Ca3Nb4O12F2 (10-17) surface [No. 166]
functional: DFT-r2SCAN
surface energy σ: 1.03 J m⁻²

ThRh2In2 [Cmc21], (011) surface
functional: r²SCAN+rVV10
surface energy σ: 1.45 J m⁻²